Calculated properties

With r2SCAN ΔSCF on r2SCAN+rVV10 geometries, we obtain for a surface Ru atom (bonded to H and 9 Ru; level with the adsorbate-free surface's top heavy atom; one of 2 alike) beside reacted MeSH (split into CH3S (on Ru) and H (on Ru)) on clean (0001) surface of ruthenium (adsorption density 0.99 nm⁻²) (remark: its lab check passed, but had no case like this; other products may be lower) a Ru 3d5/2 BE (vs. E_F, one-point calibration to experiment) of 279.68 eV, an E_B(Ru 3d5/2) − E_B(substrate Ru 3d5/2) of -0.31 eV, a ΔBE_initial(Ru 3d5/2) vs. substrate peak of -0.24 eV and a final-state term of ΔE_B(Ru 3d5/2) relative to the substrate peak of -0.07 eV.